When the Al_Hf defect at the head-to-tail 90° (011) domain wall in Pca21 Hf0.5Zr0.5O2 (a twin that exchanges b and c, by the operation (a,c,b), cations ordered in planes that alternate along a, charge -1, defect at (0, 0, 0) of the non-polar parent's cell, one defect per 75 Å² of wall, wall moving with oxygen staying in its cation tetrahedron) is calculated with HSE06 on r2SCAN+rVV10 geometries (remark: not checked against measurements; the periodic cell distorts the wall's potential step; the wall slides freely from some places; uncorrected for its images' field, which can attract the wall), the overall activation energy for the domain wall to cross the defect, easier direction is 0.281 eV and the overall activation energy for the domain wall to cross the defect, harder direction is 0.324 eV.